Calculated properties

transition-state theory on ωB97M-V//r²SCAN+rVV10 predicts that the reaction SiCl2(g) + H* → SiHCl2* (insertion in a surface bond) at a surface Si atom on H-terminated Si(001)-(2×1) under +3.0% biaxial strain (A = 2.51 nm² per surface cell) (remark: not checked against measurements) has a log10 of the rate constant in s⁻¹ from the adsorbed state at 800 °C of 8.2 and a log10 of the rate constant in s⁻¹ from the adsorbed state at 1000 °C of 8.8.
transition-state theory on r²SCAN+rVV10 gives the reaction O-AlMe(OiPr)* + O3 → O-Al(OiPr)(CH2-OOOH)* (oxidant's insertion; following O-H* + AlMe2(OiPr) → O-AlMe(OiPr)* + CH4; the grafted Al is bonded to one O and one OH of the surface) on α-cristobalite SiO2(101) with 4.9 single silanols per nm² (1.63 nm² cell) (remark: not checked against measurements; one determinant describes ozone poorly) a log10 of the rate constant in s⁻¹ from the adsorbed state at 300 °C of 8.4 and a log10 of the rate constant in s⁻¹ from the adsorbed state at 400 °C of 9.0.